We ran HSE06 on Ta2WMo6 in C2/m (+2% uniaxial strain along [001]) and found that its V/N is 16.1 Å³ per atom.

We ran SCAN+rVV10 on N3TiVZr in P3m1 and found that its DOS near E_F (about ±0.2 eV) is 0.505 states/eV per atom.

We ran PBEsol+SOC on Ni5PdPt4 in P4/mmm and found that its magnetization M is 0.46 Bohr magnetons per atom.

We ran r2SCAN on RbKSrCr2O8 in R3m (remark: doubtful) and found that its hole effective mass (harmonic mean over directions) is 2.782 m₀.

When InSbTe2 in C2/m is calculated with SOGGA (remark: without LO-TO splitting), the highest phonon wavenumber at q = 0 (without LO–TO splitting) is 166 cm⁻¹.

When CdF6Ir in R-3 (lattice fixed to that of HgIrF6) is calculated with TM, the maximum atom-resolved spin moment is 0.727 Bohr magnetons.

When Ge4H11NO2Te in Pmn2_1 is calculated with HSE06+D3(BJ), the theoretical electronic band gap is 3.72 eV.

When BiCoRh2 in I4/mmm (ferromagnetic alignment) is calculated with SCAN+rVV10, the theoretical electronic band gap is 0.00 eV.

We ran HSE06 on F6InNi in R-3 (opposite spins on successive (10-10) layers) and found that its theoretical electronic band gap is 2.77 eV.

When C6Mo2Si3Zr in P3m1 is calculated with r2SCAN, the ΔE_f is 0.01 eV/atom.

When Au2InLaZn2 in C2/m is calculated with HSE06, the V/N is 21.2 Å³ per atom.

When AsCaNSr2 in Imma is calculated with LDA (remark: doubtful: the gap is so narrow that the bands may be inverted), the hole effective mass (harmonic mean over directions) is 0.178 m₀.